First-principles data

## alpha-quartz SiO2 in P3221, As on Si's site next to N on O's site, charge +1, spin 1/2, about C1 symmetry, nucleus: O with 2 Si at 1.59 to 1.62 Å, 2.63 Å from the atom with the most spin
r2SCAN on HSE06 geometries results
remark: in a test radical the isotropic part was over 25% off the all-electron value
¹⁷O isotropic hyperfine coupling constant: -2.18 MHz
uniaxial hyperfine constant b of the oxygen-17 nucleus (A∥ = a + 2b): -1.70 MHz

## monoclinic HfO2 in P21/c, interstitial Hf, charge +3, spin 1/2, about C1 symmetry, nucleus: O with 4 Hf at 2.04 to 2.22 Å, 2.04 Å from the atom with the most spin
HSE06 results
¹⁷O isotropic hyperfine coupling constant: -0.39 MHz
uniaxial hyperfine constant b of the oxygen-17 nucleus (A∥ = a + 2b): -3.95 MHz
net unpaired spin inside the atomic Voronoi polyhedron: 0.032 electrons
integrated p spin density inside the atomic PAW sphere: 0.010 electrons